DFT results

We ran r²SCAN on Ca6P2NS in P21/c and found that its P 3p electron count per atom (filled states) is 4.9, its phosphorus 3p band centre (filled states only, Fermi level at zero) is -2.85 eV, its N 2p electron count per atom (filled states) is 4.9, its nitrogen 2p band centre (filled states only, Fermi level at zero) is -2.86 eV, its S 3p electron count per atom (filled states) is 5.4 and its sulfur 3p band centre (filled states only, Fermi level at zero) is -4.62 eV.
When La(SO₄)Cl in P2₁/c is calculated with r²SCAN, the La 5d electron count per atom (filled states) is 1.1, the VBM-referenced center of mass of the occupied La 5d partial DOS is -3.18 eV, the La 4f electron count per atom (filled states) is 0.2, the VBM-referenced center of mass of the occupied La 4f partial DOS is -1.87 eV, the S 3p electron count per atom (filled states) is 1.2 and the VBM-referenced center of mass of the occupied S 3p partial DOS is -6.24 eV.